First-principles data

With LAK on r²SCAN geometries, we obtain for a Zn atom (bonded to 4 O; 3.96 Å from the defect) at an O vacancy holding two H (charge +2; as one H on metal and a hydroxyl; the missing O was bonded to 2 In and 2 Zn; nearest metals Zn at 1.9 Å, Zn at 2.0 Å, In at 2.3 Å, In at 2.7 Å and Ga at 3.5 Å) in low-density non-crystalline InGaZnO$_{4}$ (mass density 5.24 g/cm³) (remark: such values missed their lab check; a learned potential made the glass) a quadrupole coupling C_Q of ⁶⁷Zn of 28.9 MHz.
Calculations on a Zn atom (bonded to 4 O at 1.90 to 2.00 Å) in amorphous phase of In-Ga-Zn-O with 1:2:1 cation stoichiometry (defect-free, quenched sample 3) with LAK on r²SCAN geometries (remark: such values missed their lab check; a learned potential made the glass) yield a quadrupole coupling C_Q of ⁶⁷Zn of 17.4 MHz.
With DFT (r2SCAN), we obtain for a Zn atom (neighbours O at 1.89, 1.90, 2.11 and 2.26 Å; nearest metal Zn at 2.85 Å; 3.63 Å from the defect) at interstitial H (charge +1; as a hydroxyl; nearest metals Zn at 2.1 Å, Zn at 2.4 Å, In at 2.6 Å, In at 2.7 Å and Zn at 2.7 Å) in amorphous In-Zn-O with In:Zn = 1:3 (remark: such values missed their lab check; a learned potential made the glass; includes a lasting rearrangement of the glass; the sign means little, as η is near 1) a quadrupole coupling C_Q of ⁶⁷Zn of 38.6 MHz and a field-gradient asymmetry η of 0.99.
Calculations on a Zn atom (bonded to 4 O; 2.59 Å from the defect) at an O vacancy holding two H (charge +2; as one H on metal and a hydroxyl; the missing O was bonded to 2 In and 2 Zn; nearest metals In at 2.0 Å, Zn at 2.5 Å, In at 2.8 Å, Zn at 3.1 Å and Zn at 3.5 Å) in amorphous phase of In-Ga-Zn-O with 1:1:2 cation stoichiometry with DFT (r2SCAN) (remark: such values missed their lab check; a learned potential made the glass) yield a quadrupole coupling C_Q of ⁶⁷Zn of -19.0 MHz and a field-gradient asymmetry η of 0.48.
With r²SCAN with semicore states, we obtain for a Zn atom (bonded to 4 O at 1.86 to 2.01 Å) in amorphous In-Ga-Zn oxide (In:Ga:Zn = 1:4:1) (defect-free, quenched sample 1) (remark: such values missed their lab check; a learned potential made the glass) a quadrupole coupling C_Q of ⁶⁷Zn of -23.4 MHz.
With HSE06 on r²SCAN geometries, we obtain for a Zn atom (bonded to 5 O; 2.40 Å from the defect) at interstitial H (charge +1; as a hydroxyl; nearest metals Zn at 2.2 Å, Zn at 2.4 Å, Zn at 2.4 Å, Ga at 2.6 Å and Zn at 2.8 Å) in amorphous phase of In-Ga-Zn-O with 1:3:6 cation stoichiometry (remark: such values missed their lab check; a learned potential made the glass; includes a lasting rearrangement of the glass) a quadrupole coupling C_Q of ⁶⁷Zn of 22.0 MHz.
Calculations on a Zn atom (with a share of the trapped electrons; neighbours O at 1.98, 1.99 and 2.02 Å; nearest metal Ga at 2.36 Å; 4.23 Å from the defect) at an O vacancy holding one H (charge -1; as H on metal; the missing O was bonded to 2 In, 1 Ga and 1 Zn; nearest metals Ga at 1.8 Å, In at 1.9 Å, Zn at 2.6 Å, In at 3.0 Å and Ga at 3.6 Å) in amorphous phase of In-Ga-Zn-O with 1:3:2 cation stoichiometry with LAK on r²SCAN geometries (remark: such values missed their lab check; a learned potential made the glass; it may ionize in a larger cell; metals trap two of the electrons, and in HSE06 such forms are almost never as stable as charge +1) yield a quadrupole coupling C_Q of ⁶⁷Zn of 12.3 MHz and a field-gradient asymmetry η of 0.47.
Calculations on a Zn atom (bonded to 4 O; to 5 O without the defect; 2.58 Å from the defect) at an O vacancy (charge 0; the missing O was bonded to 1 In and 3 Zn; nearest metals In at 1.5 Å, Zn at 1.8 Å, Zn at 1.9 Å, Zn at 2.6 Å and Zn at 3.0 Å) in amorphous phase of In-Ga-Zn-O with 5:1:6 cation stoichiometry with LAK on r²SCAN geometries (remark: such values missed their lab check; a learned potential made the glass) yield a quadrupole coupling C_Q of ⁶⁷Zn of 10.9 MHz.
Calculations on a Zn atom (bonded to 4 O; 3.29 Å from the defect) at an O vacancy (charge 0; the missing O was bonded to 1 In and 2 Ga; nearest metals Ga at 1.5 Å, In at 1.7 Å, Ga at 2.9 Å, In at 3.0 Å and Zn at 3.2 Å) in amorphous phase of In-Ga-Zn-O with 4:2:3 cation stoichiometry with DFT (r2SCAN) (remark: such values missed their lab check; a learned potential made the glass) yield a quadrupole coupling C_Q of ⁶⁷Zn of -29.1 MHz and a field-gradient asymmetry η of 0.73.
With DFT (r2SCAN), we obtain for a Zn atom (bonded to 4 O at 1.96 to 2.05 Å) in amorphous phase of In-Ga-Zn-O with 1:1:4 cation stoichiometry (defect-free, quenched sample 3) (remark: such values missed their lab check; a learned potential made the glass) a quadrupole coupling C_Q of ⁶⁷Zn of 19.6 MHz and a field-gradient asymmetry η of 0.54.
With LAK on r²SCAN geometries, we obtain for a Zn atom (bonded to 4 O; 2.84 Å from the defect) at interstitial H (charge +1; as a hydroxyl; nearest metals Ga at 2.5 Å, In at 2.7 Å, Ga at 2.8 Å, Zn at 2.8 Å and In at 2.9 Å) in amorphous phase of In-Ga-Zn-O with 2:2:1 cation stoichiometry (remark: such values missed their lab check; a learned potential made the glass) a quadrupole coupling C_Q of ⁶⁷Zn of 13.8 MHz.
Calculations on a Zn atom (bonded to 4 O; 3.97 Å from the defect) at interstitial H (charge -1; as a hydroxyl; nearest metals Ga at 2.4 Å, Zn at 2.5 Å, Zn at 2.5 Å, Zn at 2.6 Å and Zn at 3.0 Å) in amorphous Ga-Zn-O with Ga:Zn = 1:5 with DFT (r2SCAN) (remark: such values missed their lab check; a learned potential made the glass; it may ionize in a larger cell; metals trap two of the electrons, and in HSE06 such forms are almost never as stable as charge +1; includes a lasting rearrangement of the glass) yield a quadrupole coupling C_Q of ⁶⁷Zn of -13.7 MHz and a field-gradient asymmetry η of 0.32.
With DFT (r2SCAN), we obtain for a Zn atom (bonded to 4 O; 3.08 Å from the defect) at an O vacancy holding one H (charge +1; as H on metal; the missing O was bonded to 1 In and 2 Ga; nearest metals In at 1.9 Å, Ga at 2.4 Å, Ga at 2.7 Å, Zn at 3.2 Å and Zn at 3.3 Å) in amorphous phase of In-Ga-Zn-O with 2:1:1 cation stoichiometry (remark: such values missed their lab check; a learned potential made the glass) a quadrupole coupling C_Q of ⁶⁷Zn of 34.0 MHz and a field-gradient asymmetry η of 0.13.
Calculations on a Zn atom (bonded to 4 O; 3.48 Å from the defect) (the higher in coupling of 2 such) at an O vacancy (charge 0; the missing O was bonded to 2 In and 1 Zn; nearest metals Zn at 1.7 Å, In at 1.9 Å, In at 2.1 Å, In at 3.3 Å and Zn at 3.5 Å) in amorphous phase of In-Ga-Zn-O with 2:1:3 cation stoichiometry with DFT (r2SCAN) (remark: such values missed their lab check; a learned potential made the glass; it may ionize in a larger cell) yield a quadrupole coupling C_Q of ⁶⁷Zn of 23.1 MHz and a field-gradient asymmetry η of 0.53.
With DFT (r2SCAN), we obtain for a Zn atom (bonded to 4 O; 3.68 Å from the defect) at an O vacancy (charge 0; the missing O was bonded to 3 In; nearest metals In at 1.6 Å, In at 2.0 Å, In at 2.3 Å, In at 3.6 Å and In at 3.6 Å) in amorphous In-Zn oxide (In:Zn = 2:1) (remark: such values missed their lab check; a learned potential made the glass; it may ionize in a larger cell) a quadrupole coupling C_Q of ⁶⁷Zn of 24.7 MHz and a field-gradient asymmetry η of 0.58.
Calculations on a Zn atom (bonded to 5 O at 1.94 to 2.32 Å) in amorphous In-Ga-Zn oxide (In:Ga:Zn = 10:1:1) (defect-free, quenched sample 1) with DFT (r2SCAN) (remark: such values missed their lab check; a learned potential made the glass) yield a quadrupole coupling C_Q of ⁶⁷Zn of -17.1 MHz and a field-gradient asymmetry η of 0.34.